- cubic Ge (Fd3̄m, #227), Ga dopant on the Ge lattice site at the Shockley partial with 90° between its line and Burgers vector, Burgers vector 1/6⟨112⟩, line along ⟨110⟩, glide plane (111), core structure: glide set, with the double-period reconstruction, one defect per 16.1 Å of line: r²SCAN (remark: this method missed its lab check in Si) segregation energy to the dislocation with E_F at VBM + 0.02 eV, sign chosen so that positive means attraction 0.24 eV, segregation energy to the dislocation with E_F at VBM + 0.24 eV, sign chosen so that positive means attraction 0.24 eV
- Zn-doped m-Hf₀.₅Zr₀.₅O₂ (P21/c), 6.25 cat% Zn, with 3.12% compensating O vacancies, stress-free, one quasi-random Hf15Zr15Zn2O62 cell: HSE06 on r2SCAN+rVV10 geometries (remark: not checked against measurements) total energy relative to the ferroelectric orthorhombic phase (Pca21) -62.6 meV per formula unit
- one Ta atom on free-standing pristine monolayer 1H-WSe2: r2SCAN+rVV10 (remark: not checked against measurements; the highest hop lies on one face, not in the crossing; assumes that the spin changes freely; a lower state that displaces an atom of the sheet isn't counted) out-of-plane migration barrier through the layer, starting at the deepest site 1.06 eV
- Ge•(Si₂Ge) dangling bond near the relaxed Si₀.₅Ge₀.₅(001)/SiO₂ boundary, 0.9 Å into the Si0.5Ge0.5 from interface 1, total charge 0, reaction: Ge• + H2 → Ge-H + H: r²SCAN (remark: one path at one site in one model; the released atom ends up bonded, not free; the same calculation in HSE06 missed its lab check) initial-state energy, E_IS, with the lone neutral dangling bond and H₂ in the gas phase as the energy zero 0.00 eV, relative energy of the transition state (zero: separated neutral dangling bond and H₂ gas molecule) 1.37 eV, energy of the final state with respect to the neutral dangling bond plus free H₂ 0.17 eV, reaction energy at infinite separation of reactants and products 1.37 eV